According to PET-OMAD-S (machine-learned potential), Ti2Zn2InGa in P-6m2 has an elastic constant C44 of 71.56 GPa, a Poisson's ratio (Hill average) of 0.259, a longitudinal speed of sound in a polycrystal of 5.188 km/s, a transverse speed of sound in a polycrystal of 2.959 km/s and an elastic Debye temperature of 388.2 K.